Computed values

CdPb4Se5 (space group I4/mmm), biaxially strained by +2% in the (110) plane by r2SCAN meta-GGA → directionally averaged hole effective mass (harmonic mean) 0.235 m_0, strain energy 7.810 meV per atom, mean in-plane normal stress in the tension-positive convention 2.012 GPa
C6Al2Cl10N2Se4 (space group P-1) by PET-MAD-S 1.6+D3(BJ) (machine-learned potential) → volume 23 Å³ per atom
TiSnPtS6 (space group P-31c) by rev-vdW-DF2 → ΔHf -0.7 eV atom⁻¹
Ge4Sn2S3Te3 (space group P3m1) by GW (G₀W₀@HSE06) → calculated min. direct gap 0.741 eV
HfTiPt9In (space group I4/mmm), under an applied pressure of 2 GPa by SevenNet-0 (machine-learned potential) → volume 16 Å³ per atom
Cu3AgHf2S4Se2 (space group P1) by PET-OMat-S (machine-learned potential) → lowest ω_opt(Γ) (< 0 if imaginary) 36.30 cm⁻¹
HfTiGe2O8 (space group I-4), biaxially strained by -1.6% in the (001) plane by DFT (PBEsol) → median optical excitation energy 7.416 eV, strain energy 8.419 meV per atom, mean in-plane normal stress in the tension-positive convention -8.402 GPa
Pb3S2Te (space group C2/c) by HSE06 hybrid DFT → a-axis lattice constant 7.488 Å, cell length b 13.22 Å, c lattice constant 7.537 Å, ρ_calc 7.693 g/cm³, mean nearest-neighbor separation 2.965 Å, cell angle beta (conventional cell) 109.8 °